Computed values

| Formula | Method | Remark | BE(Ta 4f7/2, bulk interior) rel. to EF, calibrated to one expt. line [eV] |
|---|---|---|---|
| bare cubic TaN(100), distorted | PBEsol ΔSCF on r2SCAN+rVV10 geometries | its lab check passed, but had no case like this; the thin slab distorts; the surface is metastable, as it has a lower form; its calibration, in a metal, may not carry over | 23.89 |